First-principles data

When CuAl [Cmme, orthorhombic] (lattice fixed to that of AgAl) is calculated with r2SCAN, the ⟨d_NN⟩ is 2.709 Å and the average nearest-neighbor distance at the 12-coordinate Cu site is 2.851 Å.

We ran HSE06 on Cs2BiF6 [P-3m1, trigonal] and found that its calculated VBM–CBM gap is 0.00 eV.

We ran PBEsol+DMFT on Ti3Ir2NiAl3 [P-62m, hexagonal] (biaxially strained by +1.5% in the (0001) plane) and found that its max. long-lived d moment (PM state) is 0.079 Bohr magnetons, its largest instantaneous d-shell moment m_inst is 1.576 Bohr magnetons and its m*/m_band is 1.130.

We ran PBEsol on Ba2SrO3 [Immm, orthorhombic] (uniaxially strained by +3% along [010], zero transverse strain) and found that its lowest zone-center optical phonon frequency (negative if imaginary) is -78.54 1/cm, its ⟨ε_∞⟩ is 4.158 and its direction-averaged n(0) is 2.039.

When LiGaSeS [I2_12_12_1, orthorhombic] is calculated with SevenNet-0 (machine-learned potential), the ΔH_f is -0.97 eV atom⁻¹.

When AlB2-type BaGa2 [P6/mmm, hexagonal] is calculated with MACE-MPA-0 (machine-learned potential), the ΔH_f is -0.48 eV atom⁻¹.

When TiIrRhGa [I-4m2, tetragonal] is calculated with PBEsol, the product of resistivity and electron mean free path, averaged over directions is 14.48 10⁻¹⁶ Ω m², the basal-plane resistivity scaling figure of merit (ρ_0λ) is 84.39 10⁻¹⁶ Ω m², the ρλ along the c-axis is 5.451 10⁻¹⁶ Ω m², the Hill-averaged Poisson ratio is 0.306, the longitudinal sound speed in the polycrystalline material is 5.561 km s⁻¹ and the shear sound speed (polycrystalline) is 2.939 km s⁻¹.

We ran PBEsol on HgTl2PbBr4 [C2/m, monoclinic] and found that its bulk modulus K is 18 GPa.

We ran r2SCAN+D4 on AuNCO [Cmcm, orthorhombic] and found that its atomic volume is 15.4 Å3/atom.

When SrMgS2O8 [R-3] is calculated with r2SCAN (remark: without LO-TO splitting), the highest-frequency Γ mode without LO–TO splitting is 1178 1/cm.

When AgAuSn [F-43m, cubic] is calculated with HSE06 (remark: doubtful: it includes the strain energy of another functional's geometry), the ΔH_f is -0.05 eV atom⁻¹.

When Cd3Hg3S4Se2 [P3m1, trigonal] is calculated with MACE-MPA-0 (machine-learned potential), the modulus of rigidity (Hill average) is 13.43 GPa, the Hill Young's modulus E_H is 36.66 GPa, the C11 is 63.26 GPa, the C12 is 39.29 GPa, the C13 is 31.55 GPa and the C33 is 77.55 GPa.